Computed values

With HISS, we obtain for a Ge dangling bond (backed by two Si and one Ge) with added H near the interface of SiO2 on relaxed Si0.25Ge0.75(001) (within Si$_{0.25}$Ge$_{0.75}$, 1.4 Å from interface no. 1) (remark: one site in one model; shallow levels aren't counted; a lower structure may be missing) a sole stable charge state within the Si$_{0.25}$Ge$_{0.75}$ band gap of 0.00 e.